Computed values

compound; symmetry; system; method; remark; E_surf [J/m²]; measured
hcp Fe; P63/mmc; (0001) surface, 21.1 Å film; DFT-LDA; doubtful: it includes the strain energy of another functional's geometry; 3.56; Fe (Im-3m): mean surface energy = 1.95 J/m²
LiAsSe2 (0 1 0); Cc; 13.5 Å film; GGA-PBEsol; -; 0.21; -
Mg3Sn; P63/mmc; (0001) surface, 13.0 Å film; PET-OMat-S (machine-learned potential); -; 0.49; -
Pb3S2Se; P-3m1; (11-20) surface, 8.6 Å film; PW91; doubtful: it includes the strain energy of another functional's geometry; 0.26; -
TiP-type zirconium monoarsenide (11-20); P63/mmc; 7.6 Å film; MACE-MPA-0 (machine-learned potential); -; 1.30; -
TaWN2 (11-20); P3m1; 7.7 Å film; GGA-PBEsol; doubtful: it includes the strain energy of another functional's geometry; 1.60; -
In4Sn (0 1 0); C2/m; 3.6 Å film; PET-OMAD-S (machine-learned potential); -; 0.52; -
CdZnSeTe (11-20); R3m; 8.6 Å film; PBE+D3; -; 0.44; -
RuCoAl (1 0 0); I4mm; 7.1 Å film; MACE-MPA-0 (machine-learned potential); -; 2.44; -
zinc-blende gallium(III) nitride (1 1 0); F-43m; 9.7 Å film; Tersoff (force field); -; 2.04; -
MnP-type iron(III) phosphide (1 0 0); -; 10.2 Å film; r2SCAN meta-GGA; "not the ground state; doubtful: it includes the strain energy of another functional's geometry"; 2.44; -
α-quartz silicon dioxide (0001); -; 7.3 Å film; RPBE; doubtful: it includes the strain energy of another functional's geometry; 2.07; SiO2 (quartz, P3121): mean surface energy = 0.78 J/m² (powder)
CrWB2 (0 1 0); Amm2; 7.6 Å film; SevenNet-l3i5 (machine-learned potential); -; 3.52; -
Zr3CN2 (10-10); P-3m1; 8.5 Å film; GGA-PBEsol; -; 2.94; -
In2AlSb3 (1 0 0); I-4m2; 6.9 Å film; MACE-MPA-0 (machine-learned potential); -; 0.43; -
MnTe2 (manganese ditelluride); Pa-3; (0 0 1) slab, 6.3 Å film; GGA-PBEsol; -; 0.50; -
VMnB2 (0 1 0); Amm2; 9.0 Å film; MACE-MPA-0 (machine-learned potential); -; 3.36; -
CoNi2Al3 (0 1 0); P21/m; 6.0 Å film; DFT-LDA; doubtful: it includes the strain energy of another functional's geometry; 2.12; -
ZrSi2-type hafnium disilicide (0 0 1); -; 3.6 Å film; PET-OMAD-S (machine-learned potential); -; 1.78; -
CsCNS; Pnma; (100) surface, 8.2 Å film; PET-OMAD-S+D3(BJ) (machine-learned potential); -; 0.23; -
tetragonal diplatinum silicide (1 0 1); -; 9.9 Å film; MACE-MPA-0 (machine-learned potential); doubtful; 1.39; -
NiCuAl2 (1 1 0); P4/mmm; 4.1 Å film; MACE-MPA-0 (machine-learned potential); -; 1.29; -
Ga2AlP2As; P3m1; (11-20) surface, 3.9 Å film; GGA-PBE; -; 0.56; -
K2Sb2HfS6 (10-10); P-3; 5.9 Å film; GGA-PBEsol; -; 0.41; -